First-principles data

According to r²SCAN, MgCo4Si6 [I-42m] has an imaginary dielectric function ε_2 (interband only) at 0.5 eV of 34, an imaginary dielectric function ε_2 (interband only) at 0.75 eV of 24, an imaginary dielectric function ε_2 (interband only) at 1 eV of 17, an imaginary dielectric function ε_2 (interband only) at 1.25 eV of 9.1, an imaginary dielectric function ε_2 (interband only) at 1.5 eV of 7.3 and an imaginary dielectric function ε_2 (interband only) at 2 eV of 13.
According to r²SCAN, PdCd [P4/mmm] has an absorption cross section per unit volume of a small sphere in water from 400 to 700 nm of 28 μm²/μm³ and an absorption cross section per unit volume of a small sphere in water from 700 to 1350 nm of 4.9 μm²/μm³.
At the r²SCAN level, Rh₄AuIn₅ [P4/mmm] shows an average volume per atom of 17.1 Å³ per atom.
At the r2SCAN+rVV10 level, Y6Sb5S [C2/m] shows a formation energy per atom of -1.54 eV/atom.
At the r²SCAN level, CuAuSeS₃ [P2₁/m] shows a calculated E_g of 0.46 eV.
At the r²SCAN level, HfCrP [P6̄2m] shows an average volume per atom of 14.8 Å³ per atom.
At the r²SCAN level, Pd₂Ga [Pnma] shows a d_NN(Pd–Ga) of 2.55 Å.
At the r2SCAN+U level, NaLi₃CoTeO₆ [C2] shows a calculated minimum direct energy gap of 2.84 eV and a calculated SOC-corrected band gap of 2.76 eV.